{"formula": "CdZn2Se3", "sg": "P3m1", "case": "neutral Cd vacancy (VCd) (site 1 of 2), periodic cell with 48 atoms", "xc": "r2SCAN+D3(BJ)-ATM", "remark": "doubtful", "M_tot per cell [μ_B]": 0.222, "maximum local spin moment [μ_B]": 0.016}